DFT results

orthorhombic hafnium dioxide (HfO$_{2}$) (Pca2$_{1}$, no. 29), W–vacancy complex (W$_\text{Hf}$–V$_\text{Hf}$), at the energy minimum of the migration path; r²SCAN (remark: a rival form or path lies close; not checked against measurements); relaxation volume of the defect with charge -2, electron chemical potential at the VBM 5.7 Å³; relaxation volume at charge -2, Fermi level at the bottom of the conduction band 2.1 Å³
wurtzite aluminium nitride (P6$_{3}$mc, no. 186), Mg–Si complex (Mg$_\text{Al}$–Si$_\text{Al}$), ground-state configuration in each charge state; DD-r2SCAN (remark: not checked against measurements); relaxation volume of the defect with charge +1, electron chemical potential at the VBM 1.8 Å³; relaxation volume at charge +1, Fermi level at the bottom of the conduction band 8.9 Å³; ∂E^f/∂ε$_{biax}$, (001) plane, tensile ε > 0, q = +1, E$_{F}$ = VBM -1 meV/%; rate of change of the formation energy with uniaxial-stress tensile strain along [100], q = +1, Fermi energy at the valence band edge, lowest value over orientations -10 meV/%; max ∂E$_{form}$/∂ε for [100] uniaxial stress, tension positive, maximum taken over orientations, charge state q = +1, ε$_{F}$ = VBM 4 meV/%
4H-SiC (P63mc), N on C's site next to interstitial O, in its lowest form at each charge; DD-r2SCAN (remark: not checked against measurements); relaxation volume of the defect with charge -1, electron chemical potential at the VBM 7.2 Å³; relaxation volume at charge -1, Fermi level at the bottom of the conduction band 6.8 Å³; ∂E^f/∂ε$_{biax}$, (001) plane, tensile ε > 0, q = -1, E$_{F}$ = VBM -176 meV/%; rate of change of the formation energy with uniaxial-stress tensile strain along [100], q = -1, Fermi energy at the valence band edge, lowest value over orientations -73 meV/%; max ∂E$_{form}$/∂ε for [100] uniaxial stress, tension positive, maximum taken over orientations, charge state q = -1, ε$_{F}$ = VBM -69 meV/%
baddeleyite (zirconium oxide), Bi substitutional on Zr, ground-state configuration in each charge state; DD-r2SCAN (remark: not checked against measurements); relaxation volume of the defect with charge +1, electron chemical potential at the VBM 1.4 Å³; relaxation volume at charge +1, Fermi level at the bottom of the conduction band 1.7 Å³; ∂E^f/∂ε$_{biax}$, (001) plane, tensile ε > 0, q = +1, E$_{F}$ = VBM 16 meV/%; dE_f/dε (uniaxial stress ∥ [100], tensile ε > 0, q = +1, E$_{F}$ = E$_{VBM}$) 32 meV/%
zinc-blende SiGe (F-43m, no. 216), Ge monovacancy, chemically ordered alloy, most stable configuration at every charge state; HSE (remark: the same atoms are lower as another defect; the spin is unsure; not checked against measurements); relaxation volume of the defect with charge 0 -25.6 Å³; minimum dE_f/dε over defect orientations for biaxial tensile strain in the (001) plane, charge state 0 62 meV/%; upper bound over defect orientations of the formation energy change per unit tensile biaxial strain in the (001) plane, defect charge 0 403 meV/%; rate of change of the formation energy with uniaxial-stress tensile strain along [110], q = 0, lowest value over orientations 30 meV/%; rate of change of the formation energy with uniaxial-stress tensile strain along [110], q = 0, highest value over orientations 194 meV/%
beta-Si3N4 (P63/m), B on Si's site next to C on Si's site, in its lowest form at each charge; r²SCAN (remark: the pair may not be bound; not checked against measurements); relaxation volume of the defect with charge -1, electron chemical potential at the VBM -17.6 Å³; relaxation volume at charge -1, Fermi level at the bottom of the conduction band -19.9 Å³; ∂E^f/∂ε$_{biax}$, (001) plane, tensile ε > 0, q = -1, E$_{F}$ = VBM 450 meV/%; rate of change of the formation energy with uniaxial-stress tensile strain along [100], q = -1, Fermi energy at the valence band edge, lowest value over orientations 120 meV/%; max ∂E$_{form}$/∂ε for [100] uniaxial stress, tension positive, maximum taken over orientations, charge state q = -1, ε$_{F}$ = VBM 144 meV/%
monoclinic indium gallium zinc oxide (InGaZnO$_{4}$) (P2/m, no. 10), Hg substitutional on Ga, no cation disorder, lowest-energy defect geometry at each charge; r²SCAN (remark: not checked against measurements); relaxation volume of the defect with charge 0 11.6 Å³
CaF2-type cobalt disilicide, Zr–vacancy complex (Zr$_\text{Co}$–V$_\text{Co}$), at the energy minimum of the migration path; GGA-PBEsol (remark: a rival form or path lies close; not checked against measurements); V$_{rel}$ 11.5 Å³
diamond-cubic germanium (Fd-3m, no. 227), Y at a substitutional site, ground-state configuration in each charge state; HSE; relaxation volume of the defect with charge +1, electron chemical potential at the VBM 14.1 Å³; relaxation volume at charge +1, Fermi level at the bottom of the conduction band 22.2 Å³; ∂E^f/∂ε$_{biax}$, (001) plane, tensile ε > 0, q = +1, E$_{F}$ = VBM -83 meV/%; rate of change of the formation energy with uniaxial-stress tensile strain along [110], q = +1, Fermi energy at the valence band edge, lowest value over orientations -104 meV/%; max ∂E$_{form}$/∂ε for [110] uniaxial stress, tension positive, maximum taken over orientations, charge state q = +1, ε$_{F}$ = VBM 23 meV/%
cubic metallic rhodium (Rh) (Fm-3m, no. 225), B substituting for Rh in an off-center position; r²SCAN; Ω$_{rel}$ (supercell size: 216 sites) 0.2 Å³; nearest defect atom–Rh distance 2.03 Å; off-centre displacement of the B defect atom from its site 1.32 Å; Bader charge on the B point-defect atom 0.33 e
RuAl (Pm-3m), interstitial B; r²SCAN; Ω$_{rel}$ (supercell size: 216 sites) 10.4 Å³; nearest defect atom–Al distance 1.97 Å; Bader charge on the B point-defect atom -1.05 e
hexagonal ruthenium metal (Ru) (P6$_{3}$/mmc, no. 194), Co at a substitutional site; r²SCAN (remark: it's magnetic in only some functionals); Ω$_{rel}$ (supercell size: 216 sites) -2.4 Å³; nearest defect atom–Ru distance 2.63 Å; Bader charge on the Co point-defect atom 0.19 e; Co defect site moment along the supercell's total magnetic moment 1.56 μB
diamond cubic elemental silicon (Fd-3m, no. 227), Cu at a substitutional site, ground-state configuration in each charge state; DD-r2SCAN; relaxation volume of the defect with charge -2, electron chemical potential at the VBM -3.9 Å³; relaxation volume at charge -2, Fermi level at the bottom of the conduction band 1.6 Å³; biaxial strain coefficient of the defect formation energy ((001) plane, tensile positive), lowest value over all orientations, charge state -2, Fermi energy at the valence-band edge -47 meV/%; maximum dE_f/dε over defect orientations for biaxial tensile strain in the (001) plane, q = -2, E$_{F}$ at the VBM 68 meV/%; rate of change of the formation energy with uniaxial-stress tensile strain along [110], q = -2, Fermi energy at the valence band edge, lowest value over orientations -22 meV/%; max ∂E$_{form}$/∂ε for [110] uniaxial stress, tension positive, maximum taken over orientations, charge state q = -2, ε$_{F}$ = VBM 32 meV/%
TaC (Fm-3m), Cl trapped at a vacancy of Ta, Cl next to 5 Ta and 9 C, host C displaced off the lattice sites; r²SCAN (remark: rough, from a coarse k-mesh); V$_{rel}$ 6.3 Å³
beta-Ga2O3 (C2/m), interstitial Zn, in the lowest form on its migration path; HSE (remark: a rival form or path lies close; not checked against measurements); relaxation volume of the defect with charge +2, electron chemical potential at the VBM 15.4 Å³; relaxation volume at charge +2, Fermi level at the bottom of the conduction band 30.2 Å³
cubic Al$_{2}$Ca (Fd-3m, no. 227), C interstitial defect; r²SCAN; Ω$_{rel}$ (supercell size: 192 sites) 9.1 Å³; nearest defect atom–Al distance 1.98 Å; Bader charge on the C point-defect atom -2.93 e
cubic calcium difluoride (CaF$_{2}$) (Fm-3m, no. 225), O substitutional on F, ground-state configuration in each charge state; DD-r2SCAN (remark: a doubtful state; not checked against measurements); relaxation volume of the defect with charge +1, electron chemical potential at the VBM 6.9 Å³; relaxation volume at charge +1, Fermi level at the bottom of the conduction band 18.3 Å³; biaxial strain coefficient of the defect formation energy ((001) plane, tensile positive), lowest value over all orientations, charge state +1, Fermi energy at the valence-band edge -116 meV/%; maximum dE_f/dε over defect orientations for biaxial tensile strain in the (001) plane, q = +1, E$_{F}$ at the VBM -30 meV/%; rate of change of the formation energy with uniaxial-stress tensile strain along [110], q = +1, Fermi energy at the valence band edge, lowest value over orientations -57 meV/%; max ∂E$_{form}$/∂ε for [110] uniaxial stress, tension positive, maximum taken over orientations, charge state q = +1, ε$_{F}$ = VBM -8 meV/%
cubic aluminium (Al) (Fm-3m, no. 225), interstitial O diffusion, highest-energy TS for 3D migration, O neighbors: 4 Al; r²SCAN (remark: rough, from a coarse k-mesh); V$_{rel}$ 9.0 Å³
zinc-blende InP (F-43m), Cl on P's site, in its lowest form at each charge; HSE; relaxation volume of the defect with charge +2, electron chemical potential at the VBM 15.8 Å³; relaxation volume at charge +2, Fermi level at the bottom of the conduction band 44.2 Å³; ∂E^f/∂ε$_{biax}$, (001) plane, tensile ε > 0, q = +2, E$_{F}$ = VBM -64 meV/%; dE_f/dε (uniaxial stress ∥ [110], tensile ε > 0, q = +2, E$_{F}$ = E$_{VBM}$) -31 meV/%
trigonal niobium subnitride (Nb$_{2}$N) (P-31m, no. 162), interstitial H diffusion, H adjacent to 3 Nb and 1 N at the highest saddle for diffusion parallel to the (001) plane; r²SCAN (remark: rough, from a coarse k-mesh); V$_{rel}$ 2.4 Å³
bixbyite indium sesquioxide (Ia-3, no. 206), Pb substitutional on In, ground-state configuration in each charge state; r²SCAN (remark: not checked against measurements); relaxation volume of the defect with charge +1, electron chemical potential at the VBM 3.5 Å³; relaxation volume at charge +1, Fermi level at the bottom of the conduction band 8.9 Å³; biaxial strain coefficient of the defect formation energy ((001) plane, tensile positive), lowest value over all orientations, charge state +1, Fermi energy at the valence-band edge -37 meV/%; maximum dE_f/dε over defect orientations for biaxial tensile strain in the (001) plane, q = +1, E$_{F}$ at the VBM -36 meV/%; rate of change of the formation energy with uniaxial-stress tensile strain along [110], q = +1, Fermi energy at the valence band edge, lowest value over orientations -17 meV/%; max ∂E$_{form}$/∂ε for [110] uniaxial stress, tension positive, maximum taken over orientations, charge state q = +1, ε$_{F}$ = VBM -9 meV/%
anatase (titania), Fe substitutional on Ti, ground-state configuration in each charge state; HSE (remark: not checked against measurements); relaxation volume of the defect with charge -2, electron chemical potential at the VBM 5.5 Å³; relaxation volume at charge -2, Fermi level at the bottom of the conduction band 5.9 Å³
wurtzite gallium(III) nitride (P6$_{3}$mc, no. 186), antisite N on the Ga sublattice, ground-state configuration in each charge state; HSE (remark: not checked against measurements); relaxation volume of the defect with charge +1, electron chemical potential at the VBM -7.2 Å³; relaxation volume at charge +1, Fermi level at the bottom of the conduction band -1.1 Å³; ∂E^f/∂ε$_{biax}$, (001) plane, tensile ε > 0, q = +1, E$_{F}$ = VBM 301 meV/%; dE_f/dε (uniaxial stress ∥ [100], tensile ε > 0, q = +1, E$_{F}$ = E$_{VBM}$) 102 meV/%
L12 Al3Sc (Pm-3m), Ta on Sc's site; r²SCAN (remark: not checked against measurements); V$_{rel}$ -7.6 Å³; strain derivative of the formation energy under tensile biaxial strain in the (001) plane 71 meV/%; strain derivative of the defect formation energy under uniaxial tension along [100] 29 meV/%